* bare iridium(111), MoCl5 adsorbed on a full inhibitor layer of (dimethylamino)trimethylsilane (bound by SiMe3(NMe2) → SiC5H14N* + ½ H2; 1.9 per nm²), less one molecule per cell,, 1.59 nm² periodic slab model: r2SCAN+rVV10 shortest Cl–Ir distance between the molecule and the surface (Cl in the molecule, Ir in the surface) 2.41 Å, shortest Mo–Ir distance between the molecule and the surface (Mo in the molecule, Ir in the surface) 2.53 Å, height of the precursor Mo atom above the topmost heavy atom of the undisturbed layer -2.7 Å, net charge of the adsorbed molecule by Bader charge analysis -0.83 e